TiZrSc (P$\bar{6}$m2); r²SCAN+rVV10; crystallographic density D$_{x}$ 4.86 g/cc; energy relative to competing phases 79 meV atom⁻¹; cohesive energy per atom 4.97 eV per atom; density of states at the Fermi energy 0.92 per eV per atom